Computed values

CoAg2Cu3 in P-3m1, (10-10) surface, t_film = 9.2 Å / HSE12s (remark: doubtful: the cells may be in different spin or electronic states, so their differences needn't come from the stated change) / density of states within about 0.2 eV of the Fermi energy 0.263 states/eV per atom / spin polarization P close to the Fermi level 0.73 % / maximum local spin moment 2.417 Bohr magnetons
Y8Ru in P-62m, neutral Y vacancy (13-fold site), supercell size: 27 atoms / HSE06 / density of states within about 0.4 eV of the Fermi energy 1.052 states/eV per atom